{"compound": "Sn7InSr8O24", "space_group": "P-1", "system": "(001) face", "method": "r2SCAN", "surface energy [J/m²]": 1.22}
{"compound": "Bi2O6S", "space_group": "C2/c", "method": "r2SCAN", "formation energy [eV per atom]": -1.48}
{"compound": "Y4TeS5", "space_group": "C2", "method": "r2SCAN+rVV10", "formation energy [eV per atom]": -2.23}
{"compound": "LiTaAl2", "space_group": "P4/mmm", "method": "r2SCAN", "shear modulus [GPa]": 70, "Young's modulus [GPa]": 169}
{"compound": "Hf3ScCsTe2S6", "space_group": "P-3m1", "method": "r2SCAN+rVV10", "volume [Å³ per atom]": 30.8}
{"compound": "YRuSi2", "space_group": "Cmcm", "method": "r2SCAN", "volume [Å³ per atom]": 17.6}
{"compound": "GaZnLiSi3S3", "space_group": "Pmc21", "method": "r2SCAN+rVV10", "net magnetic moment [μB per atom]": 0.00}
{"compound": "WCd2Rb4O2F10", "space_group": "Pm", "method": "r2SCAN+rVV10", "formation energy [eV per atom]": -2.75}